A Ga atom (bonded to 4 O; 3.93 Å from the defect) at an O vacancy holding two H (charge 0; as two H on metals; the missing O was bonded to 4 Zn; nearest metals Zn at 1.6 Å, Zn at 1.8 Å, Zn at 2.3 Å, Zn at 2.6 Å and Zn at 3.4 Å) in amorphous Ga-Zn oxide (Ga:Zn = 1:2) was studied in r2SCAN (remark: such values missed their lab check; a learned potential made the glass), where its quadrupole coupling C_Q of ⁷¹Ga equals 11.9 MHz and its field-gradient asymmetry η equals 0.83. the dissociation of adsorbed HCOOH into adsorbed COOH and H on Mo(321) with 1.2 preadsorbed ethylbenzene molecules per nm² (1.67 nm² cell, PhEt: ethylbenzene) was studied in harmonic transition-state theory on RPBE//rev-vdW-DF2 (remark: any barrier to entering the layer is left out), where its log10 of the reaction probability per collision from the gas (300 °C, if the layer doesn't block it) equals -0.1.